Calculations on an O atom (bonded to 1 In and 2 Ga at 1.84 to 2.21 Å) in amorphous InGaZnO4 (defect-free, quenched sample 8) with r²SCAN with semicore states (remark: such values missed their lab check; a learned potential made the glass) yield a quadrupole coupling C_Q of ¹⁷O of 6.27 MHz. With r²SCAN+rVV10, we obtain for the reaction SiMe2(NMe2)2 → SiMe2(NMe2)* + NMe2* (SiMe2(NMe2)2 = bis(dimethylamino)dimethylsilane) on amorphous WO3 surface bearing 4.1 OH groups per square nanometer, a model of the native oxide on W metal (lateral cell area: 1.46 nm²) (remark: one patch of a glass that a learned potential made) a Si-O distance at the transition state (a bond that the reaction forms) of 1.80 Å, a N-W distance at the transition state (a bond that the reaction forms) of 2.15 Å, a Si-N distance at the transition state (a bond that the reaction breaks) of 2.13 Å and a lower bound on the transition state's imaginary frequency of 117 cm-1. With GGA-PBEsol, we obtain for B2 AgLa (relaxed using the r2SCAN functional) (remark: the lattice has imaginary phonons at 295 K in one or more functionals) a mean Fermi velocity of 5.46 ×10⁵ m/s. With HSE, we obtain for the vacancy-B pair (Va_{Mg}–B_{Mg}) in MgO (lowest-energy configuration for each charge state) (remark: not checked against measurements) a change in formation energy at a hydrostatic volume change of -1.5% (charge +1, Fermi level at the valence band top) of 77 meV, a change in formation energy at a hydrostatic volume change of +1.5% (charge +1, Fermi level at the valence band top) of -88 meV, a change in formation energy at -2% biaxial strain in the (001) plane in the most favourable orientation (charge +1, Fermi level at the valence band top) of 42 meV, a change in formation energy at +2% biaxial strain in the (001) plane in the most favourable orientation (charge +1, Fermi level at the valence band top) of -250 meV, a change in formation energy at -1% strain under uniaxial stress along [110] in the most favourable orientation (charge +1, Fermi level at the valence band top) of 7 meV and a change in formation energy at +1% strain under uniaxial stress along [110] in the most favourable orientation (charge +1, Fermi level at the valence band top) of -49 meV. Calculations on an N atom (bonded to H, C and Si, and to Si of the surface) of intact adsorbed SiH2(NHtBu)2 on Si-terminated bare CoSi2(111) surface (outermost trilayer Si-Co-Si) (areal coverage of 0.91 per square nanometer) with RPBE ΔSCF on r²SCAN+rVV10 geometries (remark: not checked against measurements; at best metastable, as a reacted form is lower) yield a core-level N 1s binding-energy shift (relative to N bonded to H, C and Si in gaseous SiH2(NHtBu)2, after adding the adsorbate-free surface's work function) of 0.74 eV. With binary-encounter-Bethe (BEB) theory on Hartree-Fock orbitals with an ωB97M-V threshold, we obtain for gaseous pyrimidine (remark: not checked against measurements) a total electron-impact ionization cross section at 70 eV of 10.9 Å², a total electron-impact ionization cross section at 100 eV of 10.8 Å², a total electron-impact ionization cross section at 200 eV of 8.80 Å², a total electron-impact ionization cross section at 500 eV of 5.27 Å² and a total electron-impact ionization cross section at 1000 eV of 3.22 Å². With r²SCAN+rVV10, we obtain for the reaction O-Hf(C5H5)(NMe2)2* + HCOOH → O-Hf(C5H5)(NMe2)(O2CH)* + HNMe2 (co-reactant's ligand exchange; following O-H* + HfCp(NMe2)3 → O-Hf(C5H5)(NMe2)2* + HNMe2; the grafted Hf is bonded to one O of the surface) on α-cristobalite SiO2(101) with 4.9 single Si-OH groups per nm² (1.63 nm² slab cell) a length of the new Hf-O bond in the product of 2.00 Å. With harmonic transition-state theory on r²SCAN+rVV10//rev-vdW-DF2, we obtain for CH2NH2* → CH2* + NH2* on Ir(111) (remark: the same calculation in rev-vdW-DF2 missed its lab check on barriers) a log10 of the forward rate constant in s⁻¹ (200 °C) of -5.7, a log10 of the forward rate constant in s⁻¹ (300 °C) of -2.2, a log10 of the forward rate constant in s⁻¹ (400 °C) of 0.2 and a log10 of the backward rate constant in s⁻¹ (300 °C, per site at unit coverages) of -1.0. With HSE06 (partly with r²SCAN force constants) + T-matrix and Boltzmann transport, we obtain for H at an interstitial site (H_{i}) in beta-Si3N4 (P6_3/m) (charge state +1, free-carrier scattering neglected, defect concentration 1 × 10²⁰ cm⁻³, directionally averaged) (remark: the same calculation in r2SCAN missed its lab check on dopants that give free carriers; the defect's scattering is probably a little low; this method makes the pure crystal's conductivity far too high) a lattice thermal conductivity at 300 K (free paths limited by boundaries to 20 nm) of 23.3 W/(m K), a lattice thermal conductivity at 300 K (free paths limited by boundaries to 100 nm) of 58.1 W/(m K) and a lattice thermal conductivity at 300 K (free paths limited by boundaries to 1000 nm) of 121 W/(m K). With r²SCAN, we obtain for Fe-doped wurtzite AlN with Fe on 16.7% of cation sites (zero pressure, one Al40Fe8N48 SQS, single-domain state) (remark: the same calculation in r2SCAN+rVV10 missed its lab check; an electronic state is unsure) a piezoelectric constant d33 of 5.2 pm/V, a piezoelectric constant d31 of -2.2 pm/V, a piezoelectric constant d15 of -2.2 pm/V and a piezoelectric constant d33,f of a clamped film (along c) of 3.77 pm/V. With r²SCAN+rVV10//rev-vdW-DF2, we obtain for the decomposition of chemisorbed or physisorbed CH3C(CH2)CH3 to surface-bound CH3C(CH2)CH2 and H on Al/Ni-terminated NiAl(110) (remark: the same calculation in rev-vdW-DF2 missed its lab check) an activation barrier from the adsorbed reactant of 0.96 eV and an energy of the transition state relative to the gas-phase reactant of 0.41 eV. Calculations on a neutral Ba atom interacting with a neutral Ta atom in vacuum (lowest electronic state found, unrestricted calculation) with scalar-relativistic ωB97M-V (remark: unlike r2SCAN's) yield a net number of unpaired spins (1.8 Å apart) of 1, a net number of unpaired spins (2 Å apart) of 1 and a net number of unpaired spins (2.2 Å apart) of 1.